Calculated properties

Compound & Space group & Case & Method & Remark & Result \\
\hline
MnMg5S6 & C2/m & neutral V_Mg defect (site 2 of 3), periodic cell with 36 atoms & DFT-LDA & - & total magnetic moment per cell 13 Bohr magnetons; largest local spin magnetic moment μ_spin 4.668 Bohr magnetons \\
Al2CuAu6 & Fmmm & Ge_Al defect, substituted fraction x = 1/6 & GGA-PBEsol & - & electronic density of states near the Fermi level (within about 0.4 eV) 0.304 states/eV per atom \\
ZnAl2Se4 & I-42m & Sn substituting for Al, 1 in 10 & GAM & - & total magnetic moment per cell 0.999 Bohr magnetons; largest local spin magnetic moment μ_spin 0.164 Bohr magnetons \\
Bi2BaLi4(11-20) surface & R-3m & 12.1 Å slab & HSE & - & surface formation energy 0.59 J/m2 \\
Sn4AlAg3Sr2 & C222 & Eu_Sr defect, substituted fraction x = 1/6 & r²SCAN & doubtful: it includes the strain energy of another functional's geometry & substitution energy 0.02 eV \\
NbTiHf2Si8 & C222 & neutral Hf_Si defect (next to 3 Hf, 1 Nb, 9 Si and 1 Ti), periodic cell with 36 atoms & HSE & - & electronic density of states near the Fermi level (within about 0.4 eV) 0.264 states/eV per atom \\
plutonium(III) chloride & - & Te_Cl defect (2-fold site) in a sheet, substituted fraction x = 1/24 & SOGGA & - & largest local spin magnetic moment μ_spin 4.995 Bohr magnetons \\
ScGeBiTe4 & R3m & - & HSE & - & calculated electronic band gap 1.06 eV \\
GaInCuAgSe2Te2 & C2 & - & HSE & - & calculated electronic band gap 0.99 eV \\
Al3PtCo2 & P4/mmm & - & optB86b-vdW & doubtful: it includes the strain energy of another functional's geometry & ΔHf -0.71 eV/atom \\
SnMgRbCs & Amm2 & neutral V_Mg defect, periodic cell with 32 atoms & r²SCAN & - & total magnetic moment per cell 2 Bohr magnetons; largest local spin magnetic moment μ_spin 0.310 Bohr magnetons \\
Mo2P3 & C2/m & - & DFT-LDA & - & electronic density of states near the Fermi level (within about 0.4 eV) 0.399 states/eV per atom \\